Compound; Case; Method; Remark; Smallest interatomic distance between non-bonded adsorbate O and surface Co atoms [angstrom]
acetone adsorbed on Co(0001), with a full layer of H in fcc hollows; 1.19 intact molecules per nm²; r²SCAN+rVV10; at best metastable, as a reacted form is lower in r2SCAN+rVV10; 3.35